Simulation summary

crystal; symmetry; system; theory; remark; formation energy [eV]
rhombohedral La5Y3Sb8 (lanthanum yttrium antimonide); R-3m; La_Y^{0} center, 32-atom simulation cell, with respect to the elemental phases; PET-OMat-S (machine-learned potential); -; -0.2
trigonal NaIrS2 (sodium iridium sulfide); P-3m1; Li_i^{0} center, 36-atom simulation cell, with respect to the elemental phases; r²SCAN+D3(BJ)+SOC; -; 0.8
trigonal MnPbTeO6; P312; F_i^{0} center, 27-atom simulation cell, with respect to the elemental phases; DFT-r2SCAN; not the ground state; 0.3
trigonal KTlAu2Te2 (potassium thallium gold telluride); P-3m1; Vac_Tl^{0} center, 24-atom simulation cell, with respect to the elemental phases; SevenNet-0 (machine-learned potential); -; 0.5
monoclinic Pd-Zn compound PdZn3; C2/m; Vac_Pd^{0} center, Pd-rich environment, 32 atoms per supercell; DFT-r2SCAN; -; 1.8
monoclinic Sn3Ge8Si; Cm; Vac_Ge^{0} center (site 8 of 8), 36-atom simulation cell, with respect to the elemental phases; DFT-PBEsol; -; 1.2
trigonal Ga5AlAs3Sb3; P3m1; Al_Sb^{0} center (next to 1 Al and 3 Ga), 48-atom simulation cell, with respect to the elemental phases; DFT-r2SCAN; doubtful; 1.5
tetragonal Sc-Pd-Ag compound ScPd14Ag; P4/mmm; O_i^{0} center, 32-atom simulation cell, with respect to the elemental phases; DFT-HSE06; doubtful: it includes the strain energy of another functional's geometry; 0.1
Sr5Cu3; Fmmm; neutral Cu vacancy (8-fold site), 32-atom cell, Cu-rich; DFT-HSE06; doubtful: it includes the strain energy of another functional's geometry; 0.4
trigonal Pd-Au-Cu-Sn compound PdAu2Cu4Sn5; P3m1; Pd_Cu^{0} center (site 3 of 4), 36-atom simulation cell, with respect to the elemental phases; r²SCAN+SOC; doubtful: it includes the strain energy of another functional's geometry; -0.4
Sr2MgPd3Ge4; P-4m2; neutral Ge vacancy (site 1 of 3), 30-atom cell, from the pure elements; DFT-r2SCAN; -; 1.0
tetragonal La-Rh-Ga compound LaRhGa5; P4/mmm; Vac_La^{0} center, 28-atom simulation cell, with respect to the elemental phases; MACE-MPA-0 (machine-learned potential); -; 3.4
NbRhCo2; P4/mmm; neutral Rh vacancy, 32-atom cell, from the pure elements; DFT-HSE06; doubtful: it includes the strain energy of another functional's geometry; 3.2
tetragonal La2Zn4Al3Si (lanthanum zinc aluminum silicide); P-4m2; Vac_Si^{0} center, 40-atom simulation cell, with respect to the elemental phases; DFT-PBEsol; -; 1.3
orthorhombic Ti3AlO (titanium aluminum oxide); Cmcm; Al_Ti^{0} center (15-fold site), 30-atom simulation cell, with respect to the elemental phases; DFT-HSE06; doubtful: it includes the strain energy of another functional's geometry; 1.1
monoclinic Y3Zn2Si4 (yttrium zinc silicide); C2/m; Y_Zn^{0} center, 27-atom simulation cell, with respect to the elemental phases; vdW-DF; doubtful: it includes the strain energy of another functional's geometry; 3.2
monoclinic Bi2InSe4I; C2/m; Bi_i^{0} center, 24-atom simulation cell, with respect to the elemental phases; DFT-HSE06; doubtful: it includes the strain energy of another functional's geometry; 2.1
tetragonal Mg-Ga-Sn compound Mg6GaSn; P4/mmm; C_i^{0} center, 32-atom simulation cell, with respect to the elemental phases; DFT (LDA); -; 0.7
Ca6Au5Cu; C2/m; neutral Cu-on-Ca antisite (next to 6 Au and 2 Cu), 36-atom cell, from the pure elements; r²SCAN+SOC; doubtful: it includes the strain energy of another functional's geometry; 1.4
orthorhombic ordered Hf0.75Zr0.25Ru; Pmmm; Vac_Ru^{0} center (next to 8 Hf), 32-atom simulation cell, with respect to the elemental phases; DFT-PBEsol; -; 2.3
monoclinic ordered PbSe0.25Te0.75; C2/m; Vac_Te^{0} center (site 1 of 3), 48-atom simulation cell, with respect to the elemental phases; DFT-PBEsol; -; 2.1
TiNbAl6; C2/m; neutral Al vacancy (next to 8 Al, 2 Nb and 2 Ti), 24-atom cell, from the pure elements; revTPSS; doubtful: it includes the strain energy of another functional's geometry; 2.7
tetragonal La4BiTe7 (lanthanum bismuth telluride); P-4m2; Bi_Te^{0} center (site 4 of 5), 24-atom simulation cell, with respect to the elemental phases; PET-OMAD-S (machine-learned potential); -; 1.3
orthorhombic Cd6STe5; C222; Vac_Te^{0} center (site 1 of 3), 24-atom simulation cell, with respect to the elemental phases; DFT-PBEsol; -; 2.4